1. MnCoS2 (space group P-4m2), sheet, 1 layer: rev-vdW-DF2 density of states within about 0.2 eV of the Fermi level 0.691 states/eV per atom
2. rhombohedral Y8P3Se4S (space group R-3m, no. 166), neutral Se self-interstitial (Se_i), 32-atom cell, from the pure elements: vdW-DF-C09 (remark: doubtful: it includes the strain energy of another functional's geometry) formation energy 2.28 eV
3. tetragonal CaRhGeSi2 (space group I4mm, no. 107): DFT-PBEsol (remark: without LO-TO splitting) highest zone-center phonon 377 cm⁻¹
4. CaLaSe2 (space group I41/amd), Br substituting for Se, 1 in 16: optPBE-vdW density of states within about 0.4 eV of the Fermi level 0.474 states/eV per atom
5. MgYScAl (space group F-43m), (110) surface, 10.0 Å film: DFT-r2SCAN theoretical band gap 0.00 eV
6. hexagonal ZrMn6Ge6 (space group P6/mmm, no. 191): PET-OMat-S (machine-learned potential) formation energy -0.33 eV per atom
7. tetragonal BeZnSn2As4 (space group I-4, no. 82): DFT-HSE06 volume 23.7 Å³ per atom
8. trigonal Mg2Ti4CN (space group P-3m1, no. 164), B at the C position (B_C), 1 in 4: r2SCAN+rVV10 substitution energy 1.53 eV